DFT results

* Cd4Te3Se (R3m), Te on Cd's site, site 3a at 0 0 0.74, in the growth that favours it most: r2SCAN+rVV10 with HSE06 band edges formation energy with Fermi level in mid gap 1.54 eV
* zinc-blende GaAs (F-43m), B on Ga's site next to interstitial Li: hybrid DFT (HSE06) binding energy (positive if they attract) (Fermi level at the valence band's top) -0.10 eV, binding energy (positive if they attract) (Fermi level at mid-gap) -0.10 eV, binding energy (positive if they attract) (Fermi level at the conduction band's bottom) -0.10 eV, binding energy (positive if they attract) (between neutral defects) -0.10 eV
* Hf2TeS6 (C2/m), P on S's site, site 4i at 0.49 0 0.74, in the growth that favours it most: r2SCAN+rVV10 with HSE06 band edges (remark: further charges may be stable) formation energy with Fermi level at valence band top (charge +3) -0.18 eV, formation energy with Fermi level at valence band top (charge +2) 0.84 eV, formation energy with Fermi level at valence band top (charge +1) 1.54 eV, formation energy with Fermi level at valence band top (charge -1) 2.54 eV
* ZrNbC2(10-14) (R-3m, rhombohedral), ZrNbC2 termination above ZrNbC2: DFT (r2SCAN) tensile surface stress averaged over directions 3.3 N/m
* SrFe2OS2(011) (Pmmn, orthorhombic), FeS2 termination above Sr, from the bulk band edges: DFT (r2SCAN) ionization energy 4.00 eV
* ZrMnP(100) (Pnma, orthorhombic), Zr termination above Mn: DFT (r2SCAN) moment within spheres of topmost atoms (Mn) 3.62 μB
* Cu2GaBS4 (I-4), Mg on Ga's site: r2SCAN with HSE06 band edges transition level above valence band (0/-1) 0.12 eV, transition level below conduction band (0/-1) 2.96 eV
* Zn2GaPN4(001) (I-4, tetragonal), a half-occupied layer of N termination above ZnGa, from the bulk band edges: DFT (r2SCAN) electron affinity 2.74 eV
* farringtonite Mg3(PO4)2 (P21/c), (010) surface, ending in half a plane of Mg over O: DFT (r2SCAN) filled surface states above valence top 0.64 eV, empty surface states below conduction bottom 1.11 eV, tensile surface stress averaged over directions -0.5 N/m
* Sr2AlMoO6(101) (I4/mmm, tetragonal), a half-occupied layer of Al termination above SrO3, from the bulk band edges: r2SCAN+U electron affinity 3.53 eV
* Ti8C5(10-11) (R-3m, rhombohedral), a half-occupied layer of C termination above 4 Ti: DFT (r2SCAN) surface energy 3.13 J/m2
* La4Zr3O12 (P1), self-trapped electron: DFT (r2SCAN) trapping energy 0.66 eV, level below conduction band 2.33 eV, distortion energy 1.67 eV